DFT-r2SCAN run on ordered Ge1.5Si0.5C in #8 finished: shortest distance from Si to its first shell of neighbours = 1.915 Å, longest distance from Si to its first shell of neighbours = 1.915 Å
DFT-r2SCAN run on NiMo2Si2 in #12 finished: shortest distance from Si to its first shell of neighbours = 2.155 Å, longest distance from Si to its first shell of neighbours = 2.770 Å
DFT-r2SCAN run on ordered Si2.5Sn1.5C in #8, +2% uniaxial strain along [010] (remark: doubtful: the k-mesh, or the interpolation on it, may be too coarse) finished: shortest distance from Si to its first shell of neighbours = 1.786 Å, longest distance from Si to its first shell of neighbours = 2.849 Å, mean transverse strain = -0.625 %
HSE06+D3 run on Si2H4O2SSe in Pc finished: shortest distance from Si to its first shell of neighbours = 1.462 Å, longest distance from Si to its first shell of neighbours = 1.474 Å
DFT-r2SCAN run on coesite (silica) finished: shortest distance from Si to its first shell of neighbours = 1.599 Å, longest distance from Si to its first shell of neighbours = 1.625 Å
DFT-HSE06 run on ordered Ge0.375Sn0.375Si0.25 in #8 finished: shortest distance from Si to its first shell of neighbours = 2.377 Å, longest distance from Si to its first shell of neighbours = 2.622 Å
DFT-r2SCAN run on La4ZnCd2HgSi4 in C2 finished: shortest distance from Si to its first shell of neighbours = 2.403 Å, longest distance from Si to its first shell of neighbours = 2.588 Å
DFT-PBEsol run on Ge6Si5C5 in #8 finished: shortest distance from Si to its first shell of neighbours = 1.860 Å, longest distance from Si to its first shell of neighbours = 1.952 Å
DFT-r2SCAN run on ordered Ge0.75Si0.25 in #11 finished: shortest distance from Si to its first shell of neighbours = 2.383 Å, longest distance from Si to its first shell of neighbours = 2.420 Å